Calculated properties

Crystal	Space group	System	Theory	Result
Be2Si2P3Sb	C2, #5	constrained to the Be2Si2P3As lattice	DFT-r2SCAN	incompressibility 113 GPa
CaOF	C2/m, #12	-	PBEsol+D3(BJ)-ATM	incompressibility 97 GPa
Fe2Co3Mn4	C2/m, #12	constrained to the Fe2Co3Pt4 lattice	DFT-HSE06	D(E) averaged from about 0.2 eV below to about 0.2 eV above E_F 0.288 states/eV per atom; DOS spin polarization near E_F -21.32 %; maximum local spin moment 3.983 Bohr magnetons
V5Co	Cmmm, #65	biaxial ε_∥ = -0.75%, (001) plane	DFT-r2SCAN	a 2.926 Å; unit-cell parameter b 12.25 Å; lattice parameter c 4.199 Å; mass per unit volume 6.921 g/cc; nearest-neighbor distance averaged over all atoms 2.491 Å; shortest center-to-vertex distance in the Co coordination polyhedron 2.479 Å
In4N2PAs	Pm, #6	-	DFT-r2SCAN	mass per unit volume 5.984 g/cc; nearest-neighbor distance averaged over all atoms 2.273 Å
AgAl2AsSe2	I-4m2, #119	-	MS0	harmonic mean of the directional hole effective masses 0.421 m_0
Cu2CaSiS3Se	Cm, #8	-	vdW-DF3-opt1	computed E_g (direct) 1.727 eV
Ta4V6GeSi	P-3m1, #164	-	SCAN	D(E) averaged from about 0.4 eV below to about 0.4 eV above E_F 1.023 states/eV per atom